Computed values

| Crystal | Space group | Theory | Result |
|---|---|---|---|
| PdAu$_3$Sn$_4$ | P2/c | r2SCAN | V$_{zz}$(Pd) 3.82 ×10²¹ V/m²; electric field gradient asymmetry η at the palladium nucleus 0.69; modulus of the palladium nuclear quadrupole coupling e²Qq/h 60.9 MHz; highest Pd NQR frequency 17.0 MHz |
| LaNiAs$_2$ | Cmcm | r2SCAN | plasma energy 4.12 eV; √⟨v_F²⟩ 5.27 ×10⁵ m/s; ρ·λ 17.3 ×10⁻¹⁶ Ω m²; lowest plasma frequency ω$_p$ 1.87 eV; maximum plasma energy ħω_p 5.72 eV; best-axis ρλ 9.88 ×10⁻¹⁶ Ω m² |
| PdAu5In2 | Pbam | r2SCAN | V/N 17.9 A^3/atom |
| Ag$_2$MgTiSe$_4$ | I$\bar{4}$ | r2SCAN+rVV10 | E$_{form}$ -0.81 eV/atom |
| CeYSeS | R3m | r2SCAN | ε$_2$ at 3 eV excluding the intraband (Drude) term 2.0; ε$_2$ at 5 eV excluding the intraband (Drude) term 5.2 |
| Ca$_2$LaZn$_6$ | P6/mmm | r2SCAN | real part of the dielectric function at 633 nm -14; imaginary permittivity ε″ at 633 nm 7.8 |
| GaH$_4$Br | P1 | r2SCAN+rVV10 | V/N 17.4 A^3/atom |
| NaBrF2 | P63/mmc | r2SCAN | E(VB) − E(VB−1) 0.00 eV |